Compound, Symmetry, System, Method, Remark, Result
GeSi3, No. 25, "neutral Si vacancy (next to 1 Ge and 3 Si), 32-atom cell", SCAN+rVV10, -, total spin magnetic moment of the cell 2 μB; largest on-site spin moment 0.201 μB
TiCo2Al2, No. 160, "Mn on the Co site (next to 6 Al and 6 Co), 1 in 14", PET-OMat-S (machine-learned potential), -, substitution energy 0.18 eV
TiNb2Cu, No. 99, -, r2SCAN+rVV10, -, calculated band gap E_g 0.00 eV
TiCrN2, P-3m1, -, r²SCAN, not the ground state, electronic DOS in a window of about ±0.4 eV centered on the Fermi energy 0.277 states/eV per atom; spin polarisation in the vicinity of the Fermi level -6.75 %; largest on-site spin moment 2.643 μB
La2FeAlO6, No. 12, "N on the O site (5-fold site), 16.7% N", AM05, -, calculated maximum bandgap in the neighbourhood of the Fermi energy 0.299 eV; calculated highest occupied to lowest unoccupied eigenvalue gap 0.000 eV
Mg2Cd4S5Se, Cm, "Al substituting for Cd (site 2 of 4), 1 in 12", r²SCAN, -, substitution energy 0.54 eV
Pt2NiCu5, R3m, "(11-20) surface, 6.6 Å film", PBEsol, -, calculated band gap E_g 0.00 eV
Cu2CrSe4, I-42m, "sheet, 3 layers", r2SCAN+rVV10, -, average nearest-neighbour interatomic distance 2.289 angstrom; thickness excluding van der Waals radii 13.37 angstrom; mean spacing of neighbouring layers 5.293 angstrom
Cu4Cd2Si2TeSe7, No. 8, -, LDA, doubtful: it includes the strain energy of another functional's geometry, alloy formation enthalpy from the Aem2 parent compounds Cu2CdSiTe4 and Cu2CdSiSe4 4.496 meV/atom
WCo3Al2, No. 123, "(101) face, 7.9 Å film", PBEsol, -, average nearest-neighbour interatomic distance 2.411 angstrom; separation of the film's two opposite outermost atomic planes 7.083 angstrom; minimum nearest-neighbour distance 2.363 angstrom
CrPt7, No. 225, "Mn on the Cr site, 1 in 4", r²SCAN, -, cell length a 7.853 angstrom; average distance from the dopant site to its 12 nearest neighbors 2.783 angstrom; change in cell volume per atom 0.099 %
La2PuB6C3, No. 166, -, PET-OMat-S (machine-learned potential), not the ground state, Debye temperature from elastic wave velocities 534.5 K
Hf5Si3, No. 193, "Zr on the Hf site (15-fold site), 10% Zr", HSE06, -, electronic DOS in a window of about ±0.4 eV centered on the Fermi energy 0.358 states/eV per atom
MnFe7, No. 139, "(100) face, 3.9 Å film", HSE06, doubtful: it includes the strain energy of another functional's geometry, γ_surf 2.02 J/m²
chalcopyrite CuGaSe2, I-42d, "Hf substituting for Ga, 25% Hf", TASK, -, total spin magnetic moment of the cell 0.959 μB; largest on-site spin moment 0.573 μB
CV2, -, "slab model of the (110) surface, about 7 Å thick", PBEsol, -, electronic DOS in a window of about ±0.2 eV centered on the Fermi energy 0.959 states/eV per atom
Co2FeSi, Fm-3m, "Ge substituting for Fe, 1 in 8", PBEsol, -, electronic DOS in a window of about ±0.4 eV centered on the Fermi energy 1.091 states/eV per atom; spin polarisation in the vicinity of the Fermi level -66.55 %; total spin magnetic moment of the cell 38.53 μB; largest on-site spin moment 2.752 μB
Cd4Zn4S3Se5, No. 156, "Mg on the Zn site (site 2 of 4), 1 in 12", HSE06, -, calculated maximum bandgap in the neighbourhood of the Fermi energy 1.823 eV; calculated highest occupied to lowest unoccupied eigenvalue gap 1.823 eV
K2Pb2AsSb, No. 156, "neutral antisite Sb on the Pb sublattice (next to 3 Sb), 24-atom cell, from the pure elements", MACE-MPA-0 (machine-learned potential), -, ΔE_f 0.09 eV
YHf2Ni9, No. 12, -, PBEsol, -, electronic DOS in a window of about ±0.4 eV centered on the Fermi energy 0.977 states/eV per atom
Cu2HgSiSe2Te2, No. 42, "neutral antisite Hg on the Si sublattice, 32-atom cell", HSE06, -, calculated maximum bandgap in the neighbourhood of the Fermi energy 0.350 eV; calculated highest occupied to lowest unoccupied eigenvalue gap 0.000 eV
Au2Zn2In, No. 139, "(101) face, 10.7 Å film", r²SCAN, -, average nearest-neighbour interatomic distance 2.627 angstrom; separation of the film's two opposite outermost atomic planes 9.199 angstrom; minimum nearest-neighbour distance 2.551 angstrom
Zr3NbC4, No. 65, "Mn on the Zr site (site 1 of 2), 1 in 12", BEEF-vdW, doubtful: it includes the strain energy of another functional's geometry, substitution energy 3.88 eV
YCuP, No. 109, "(110) face, 4.1 Å film", HSE06, -, work function Φ 3.12 eV
VSi2O6, No. 15, -, CHGNet 0.3.0 (machine-learned potential), -, bulk modulus K 73 GPa
Ca4N2ClI, No. 166, -, SOGGA, -, average electron effective mass 0.58 mₑ
Au4In4Sn3Bi, No. 6, -, HSEsol, -, electronic DOS in a window of about ±0.4 eV centered on the Fermi energy 0.366 states/eV per atom; alloy formation enthalpy from the R-3m parent compounds AuInBi and AuInSn 2.213 meV/atom
YCu6Ge2, No. 123, "neutral antisite Cu on the Ge sublattice, 36-atom cell, from the pure elements", PET-MAD-S 1.6 (machine-learned potential), -, ΔE_f 0.64 eV
Pt5InBi, No. 123, "Cd on the Bi site, 1 in 4", HSE06, -, substitution energy 0.63 eV
Hf3GeCN, No. 164, -, r2SCAN+SOC, -, formation energy per atom -1.21 eV per atom
ScPd4ZnGa2, No. 71, -, MS1, -, electronic DOS in a window of about ±0.4 eV centered on the Fermi energy 0.355 states/eV per atom
HgAsP, No. 156, "(11-20) face, 10.5 Å film", PBEsol, -, electronic DOS in a window of about ±0.2 eV centered on the Fermi energy 0.157 states/eV per atom